crystal; space group; case; functional; remark; N(E) within ~0.2 eV of EF [states/eV per atom]
Pt2B; Pnnm; (010)-oriented surface, slab thickness = 8.4 Å; PBEsol; doubtful; 0.323
Ca2LaN2; R-3m; -; TASK; -; 0.127
WMoIrAg; Pmm2; (010)-oriented surface, slab thickness = 20.2 Å; PBEsol; -; 0.764
Ti3Zn2O; P4132; (001)-oriented surface, slab thickness = 8.4 Å; HSE06; -; 0.437